Calculations on diethylzinc adsorbed on a full inhibitor layer of (dimethylamino)trimethylsilane (bound by SiMe3(NMe2) + H* → SiC3H9* + C2H7N; 2.7 per nm²) on a-Al2O3 with a surface OH coverage of 7.2 per nm² (in-plane cell area 1.11 nm²) with optB88-vdW//r2SCAN+rVV10 (remark: not checked against measurements; one patch of a glass that a learned potential made; the slab has a lower form) yield an energy of molecular adsorption, with negative values meaning bound of -0.88 eV.
With transition-state theory on rev-vdW-DF2//r2SCAN+rVV10, we obtain for WCl5 adsorbed on O-covered TiN(111) (1 ML O in the sites the next N layer would occupy), 1/3 of the O carrying H (0.93 nm² periodic slab, gas held at 10 Pa) (remark: not checked against measurements; crowded by its periodic images; includes a surface proton's move; the adsorbed molecule is an ion) a log10 θeq of the intact molecule at 250 °C, neglecting reactions of -2.9.
Calculations on a full inhibitor layer of butanethiol (bound by BuSH → C4H9S* + ½ H2) on Cu(100) (clean surface) (surface cell area 1.01 nm², 5.9 molecules nm⁻²) with r2SCAN+rVV10 yield a largest opening diameter after removal of the most weakly bound molecule of 1.7 Å, a fractional coverage based on van der Waals radii of 1, a largest opening diameter of 0.0 Å and a mean z_top of the molecules above the surface of 7.5 Å.
Calculations on the reaction MoCp2H2 → MoH(C5H5)2* + H* (MoCp2H2 = bis(cyclopentadienyl)dihydridomolybdenum) at a full inhibitor layer of aniline (bound by aniline → C6H6N* + ½ H2; 2.7 per nm²), less one molecule per cell, on W(110) (clean surface) (1.48 nm² periodic slab, gas held at 10 Pa) with transition-state theory on rev-vdW-DF2//r2SCAN+rVV10 (remark: not checked against measurements; assumes that the H is carried off; from a constrained structure, not a true saddle; other bonds change too; with estimated vibrations) yield a log10 of net reaction events per site per second at 150 °C, disregarding competing reactions of 4.2, a log10 of net reaction events per site per second at 250 °C, disregarding competing reactions of 4.2 and a log10 of net reaction events per site per second at 350 °C, disregarding competing reactions of 4.1.